First-principles data

r²SCAN gives a Zn atom (bonded to 4 O; 3.35 Å from the defect) at interstitial H (charge -1; as H on metal; nearest metals Zn at 1.6 Å, Ga at 2.4 Å, Ga at 2.6 Å, Zn at 3.3 Å and Zn at 3.4 Å) in melt-quenched amorphous InGaZnO₄ (quench rate 270 K/ps) (remark: such values missed their lab check; a learned potential made the glass; usually not the lowest form at this charge; includes a lasting rearrangement of the glass) a ⁶⁷Zn quadrupole coupling constant (C_Q) of 21.6 MHz and an asymmetry parameter of the nuclear quadrupole interaction of 0.34.

PBEsol on r²SCAN+rVV10 geometries gives rutile TiO₂ with 2 Ti replaced by Al and 1 oxygen vacancy in a supercell of 16 formula units (film orientation: (101), biaxial strain: +1%, space group: P1, configuration: lowest in energy found, axes: ideal rutile cell) (remark: this method missed its lab check; the rutile cell can't hold a distortion that may lower it; for one orientation of the dopants) an a-axis high-frequency permittivity ε∞ of 6.13, an ε∞ along b of 6.16 and a high-frequency dielectric constant along c of 7.63.